Task: estimate the r2SCAN meta-GGA result for Ni<sub>3</sub>N (P6<sub>3</sub>22).
Answer: a-axis lattice constant 4.573 Å and lattice parameter c 4.240 Å
As measured, Ni3N (P6322) has a = 4.622, c = 4.306 Å.

Task: estimate the HSE06 hybrid DFT result for MgHgTe<sub>2</sub> (Pmn2<sub>1</sub>).
Answer: average volume per atom 34.5 Å³/atom

Q: What does B3LYP give for mercury incorporated on the indium sublattice in InNbO<sub>4</sub> (P2/c) (1/4 substitution) (remark: doubtful: the moment doesn't fit the electron count, so bands are partly filled on this k-mesh)?
A: The calculated largest gap near E<sub>F</sub> is 3.206 eV, the calculated electronic gap between occupied and empty levels is 0.000 eV, the total magnetic moment per cell is 0.750 μB and the maximum spin magnetic moment on a single atom is 0.152 μB.

Task: estimate the HSE06 hybrid DFT result for arsenic incorporated on the sulfur sublattice (next to 2 Mo and 1 V) in a sheet of MoVS<sub>4</sub> (1/24 substitution) (remark: doubtful).
Answer: E<sub>vac</sub> − E<sub>F</sub> 6.05 eV

Q: What does DFT (PBEsol) give for a neutral titanium vacancy defect (site 2 of 4) in Ti<sub>9</sub>ZnIn<sub>2</sub> (P4/mmm) (24-atom host supercell, chemical potentials taken from the elemental phases)?
A: The defect formation energy is 1.93 eV.

Q: What does HSEsol give for the (1 1 0) face of M-type GdTaO<sub>4</sub> (C2/c) (14.4 Å slab)?
A: The calculated band gap is 5.29 eV.

Q: What does HSE06 hybrid DFT give for a neutral zirconium vacancy defect in ZrTiZn<sub>4</sub> (F-43m) (cell size N<sub>atoms</sub> = 24) (remark: doubtful)?
A: The total magnetic moment per cell is 8.565 μB.

Q: What does SG4 give for indium incorporated on the palladium sublattice in YPdAl<sub>5</sub> (P4/mmm) (1/4 substitution)?
A: The substitution energy is 3.95 eV.

Task: estimate the r2SCAN+rVV10 result for a neutral cobalt-on-niobium antisite defect (next to 12 Co, 3 Nb and 1 Ta) in TaNb<sub>3</sub>Co<sub>8</sub> (P3m1) (cell size N<sub>atoms</sub> = 36).
Answer: electronic DOS in a window of about ±0.4 eV centered on the Fermi energy 1.135 states/eV per atom, electron spin polarization in an energy window around E<sub>F</sub> -22.13 %, total magnetic moment per cell 43.67 μB and maximum spin magnetic moment on a single atom 1.781 μB

Q: What does DFT (PBEsol) give for Tm<sub>2</sub>Au<sub>2</sub>In (P4/mbm)?
A: The magnetic moment per atom is 0.53 μ_B/atom.

Q: What does HSE06+D3 give for Al3B3N5P (Cm) (remark: doubtful: a reported test of magnetic order or of stability may not show what is said of it)?
A: The calculated largest gap near E<sub>F</sub> is 2.766 eV and the calculated electronic gap between occupied and empty levels is 2.766 eV.

Task: estimate the CAM-B3LYP result for copper incorporated on the zinc sublattice in NaLiZnO<sub>2</sub> (P3m1) (1/9 substitution).
Answer: calculated electronic gap between occupied and empty levels 6.064 eV, total magnetic moment per cell 1 μB and maximum spin magnetic moment on a single atom 0.717 μB

Task: estimate the optB88-vdW result for the (0 0 1) face of HfTaGe (P4/nmm) (22.2 Å slab).
Answer: electronic DOS in a window of about ±0.2 eV centered on the Fermi energy 0.777 states/eV per atom

Task: estimate the HSE06 hybrid DFT result for lead incorporated on the zinc sublattice (site 1 of 2) in beta-ZnP<sub>2</sub> (1/16 substitution).
Answer: substitution energy 3.11 eV

Task: estimate the MGGAC result for iron incorporated on the palladium sublattice in a sheet of PdGeS<sub>3</sub> (1/4 substitution) (remark: doubtful).
Answer: total magnetic moment per cell 4 μB and maximum spin magnetic moment on a single atom 3.349 μB

Q: What does r2SCAN meta-GGA give for the (110) surface of MnRh2Ga (Fm-3m) (4.2 Å film)?
A: The E<sub>surf</sub> is 1.95 J/m2.

Q: What does PET-OMat-S (machine-learned potential) give for the (11-20) face of Fe<sub>3</sub>Co<sub>2</sub>Ni<sub>2</sub> (R3m) (3.7 Å slab)?
A: The E<sub>surf</sub> is 2.35 J/m2.

Q: What does MACE-MPA-0 (machine-learned potential) give for Sc<sub>4</sub>HfTiNb<sub>2</sub>Ge<sub>4</sub> (I-42m)?
A: The formation enthalpy is -0.67 eV per atom.

Task: estimate the r2SCAN meta-GGA result for a neutral yttrium vacancy defect in YBiO<sub>2</sub>F<sub>2</sub> (P-4m2) (cell size N<sub>atoms</sub> = 24).
Answer: average outward movement of the atoms coordinating the defect site 0.281 Å and largest host-atom relaxation distance 0.500 Å

Q: What does PET-OMat-S (machine-learned potential) give for antimony incorporated on the tellurium sublattice in Hf<sub>3</sub>S<sub>3</sub>Se<sub>2</sub>Te (P3m1) (1/4 substitution) (remark: doubtful: it includes the strain energy of another functional's geometry)?
A: The substitution energy is 1.23 eV.

Q: What does r2SCAN meta-GGA give for a film, in (0001) orientation, of Co (≈10-Å-thick layer)?
A: The electronic DOS in a window of about ±0.2 eV centered on the Fermi energy is 0.798 states/eV per atom, the electron spin polarization in an energy window around E<sub>F</sub> is -67.69 % and the maximum spin magnetic moment on a single atom is 1.968 μB.

Q: What does r2SCAN+D3(BJ)-ATM give for a neutral arsenic vacancy defect (site 3 of 3) in In<sub>5</sub>AlAs<sub>6</sub> (P31m) (cell size N<sub>atoms</sub> = 36) (remark: doubtful)?
A: The total magnetic moment per cell is 0.250 μB and the maximum spin magnetic moment on a single atom is 0.020 μB.

Task: estimate the MS2 result for Al<sub>4</sub>Si<sub>2</sub>SeS (I-4).
Answer: electron effective mass 0.41 m_e

Q: What does MS1 give for Ba substituting for K (14-fold site) in K5PdO2I (P4/mmm) (1 in 20)?
A: The calculated largest gap near E<sub>F</sub> is 0.849 eV and the calculated electronic gap between occupied and empty levels is 0.000 eV.

Task: estimate the PET-OMAD-S (machine-learned potential) result for the (0 1 0) face of Ca<sub>4</sub>AgCuN<sub>2</sub> (Amm2) (3.5 Å slab).
Answer: E<sub>surf</sub> 0.85 J/m2

Task: estimate the HSE06+D3 result for a 2D slab of ZrSnS<sub>4</sub> (Pmc2<sub>1</sub>) (1-layer-thick film).
Answer: ionization potential (IP) 7.26 eV

Task: estimate the r2SCAN meta-GGA result for Ru (R-3m).
Answer: a-axis lattice constant 2.699 Å, lattice parameter c 19.30 Å, mass density 12.40 g/cm^3, mean nearest-neighbour distance 2.625 Å and min. internuclear distance 2.599 Å
Experiment gives Ru (hexagonal, P63/mmc) a density of 12.4 g/cm³.

Q: What does DFT (PBEsol) give for NiCo<sub>2</sub>Pd (P3m1)?
A: The a-axis lattice constant is 2.563 Å, the lattice parameter c is 8.185 Å, the mass density is 10.09 g/cm^3, the mean nearest-neighbour distance is 2.448 Å and the average distance from Pd to its 12 nearest neighbors is 2.601 Å.

Task: estimate the DFT-LDA result for baddeleyite-type TiO2 (P21/c).
Answer: calculated largest gap near E<sub>F</sub> 2.272 eV and calculated electronic gap between occupied and empty levels 2.272 eV
As measured, TiO2 (phase not stated) has a band gap of 3.22 eV.

Q: What does SevenNet-0 (machine-learned potential) give for La<sub>8</sub>Ag<sub>2</sub>Al (C2/m)?
A: The formation enthalpy is -0.15 eV per atom.

Q: What does MS-PBEl give for lithium incorporated on the silver sublattice in BaAg<sub>2</sub> (Cmmm) (1/16 substitution) (remark: doubtful)?
A: The electronic DOS in a window of about ±0.4 eV centered on the Fermi energy is 0.413 states/eV per atom.

Task: estimate the DD-RSH-CAM result for K substituting for Na (site 1 of 2) in Na2ZnO2 (P21/c) (1 in 16).
Answer: calculated largest gap near E<sub>F</sub> 5.006 eV and calculated electronic gap between occupied and empty levels 5.006 eV